Q: What does r2SCAN shifted to the HSE06 gap + SOC give for rhombohedral lithium yttrium bismuth sulfide LiY4BiS8 (R3m)?
A: The calculated absorption onset energy minus bandgap is 0.04 eV, the direct absorption onset at α = 10 μm⁻¹ is 3.18 eV, the coefficient of direct absorption for 589 nm light is 0.00 per μm and the theoretical maximum power conversion efficiency of a 0.5 μm thick solar cell from direct absorption is 7.8 %.

Task: estimate the r2SCAN shifted to the HSE06 gap result for Zn2InTaN4 (Pmn21).
Answer: real part of the refractive index for E ∥ a at 589 nm 2.48, b-axis refractive index at 589 nm 2.46 and refractive index nc at 589 nm 2.53

Task: estimate the r²SCAN result for orthorhombic V12Si3P (Pmmm).
Answer: total magnetic moment per atom 0.11 μ_B/atom

Q: What does r²SCAN give for monoclinic palladium copper boride Pd4Cu5B (C2/m) (remark: metallic, and in good metals electrons carry most of the heat)?
A: The ratio of bulk modulus to shear modulus is 5.20, the vl is 4.59 km s⁻¹, the transverse sound velocity is 1.79 km s⁻¹, the average elastic wave velocity vm is 2.03 km s⁻¹, the T_Debye is 259 K and the minimum lattice thermal conductivity κ_min is 0.84 W/m·K.

Task: estimate the r²SCAN result for IrN2 (P21/c).
Answer: atomic volume 9.2 Å^3/atom

Q: What does HSE give for monoclinic C14H20N2O4 (C2/c)?
A: The calculated direct band gap is 4.36 eV and the calculated energy gap including spin-orbit interaction is 4.33 eV.

Task: estimate the r²SCAN result for LaPdZn2 (Cmcm).
Answer: elastic constant C44 26.7 GPa, elastic constant C55 49.4 GPa and elastic constant C66 4.7 GPa

Q: What does HSE give for monoclinic strontium zirconium molybdenum oxide Sr2ZrMoO6 (P21/c)?
A: The maximum absolute local magnetic moment on Mo (atomic-sphere integration) is 1.06 Bohr magnetons.

Q: What does r²SCAN give for orthorhombic hafnium zirconium oxide Hf3Zr6O (Cmc21)?
A: The partial DOS of Hf 5d states at EF per eV and Hf atom is 0.47, the partial DOS of Zr 4d states at EF per eV and Zr atom is 0.54 and the partial DOS of O 2p states at EF per eV and O atom is 0.020.

Task: estimate the r²SCAN result for cubic Mn2CrGa intermetallic (Fm-3m).
Answer: ΔHf -0.15 eV per atom

Q: What does r2SCAN+U give for orthorhombic gadolinium titanium oxide GdTi2O5 (Pbam)?
A: The shortest Ti–O bond length is 1.75 Å and the shortest Gd–O bond length is 2.34 Å.

Q: What does r²SCAN give for tetragonal LaPtGaAl2 intermetallic (I4mm)?
A: The La 5d electron count per atom (filled states) is 2.1, the normalized first moment of the occupied La 5d projected density of states about EF is -2.31 eV, the La 4f electron count per atom (filled states) is 0.2, the normalized first moment of the occupied La 4f projected density of states about EF is -1.65 eV, the Pt 5d electron count per atom (filled states) is 9.0 and the normalized first moment of the occupied Pt 5d projected density of states about EF is -3.86 eV.